Computed values

Q: What does r2SCAN+rVV10 give for the reaction O-H* + InMe3 → O-InMe2* + CH4 (InMe3 = trimethylindium) at a full inhibitor layer of butanethiol (bound by BuSH + OH* → C4H9S* + H2O; 3.3 per nm²), less one molecule per cell, on a-HfO₂ (6.7 OH/nm²) (1.19 nm² of surface per supercell) (remark: not checked against measurements; one patch of a glass that a learned potential made)?
A: The saddle-point energy relative to the isolated reactants is -0.32 eV, the activation barrier relative to the adsorbed state is 0.73 eV, the change in transition-state energy on inhibition, inhibited minus uninhibited, most favourable site on each surface is 0.51 eV, the energy change of reaction from isolated reactants to adsorbed products is -1.95 eV and the E(separated products) − E(separated reactants) is -1.77 eV.